HISS gives the (11-20) surface of InGa<sub>3</sub>AsSb<sub>3</sub> in R3m, #160 (8.6 Å film) (remark: doubtful: this k-mesh is coarse for a metal) an E<sub>vac</sub> − E<sub>VBM</sub> of 5.23 eV.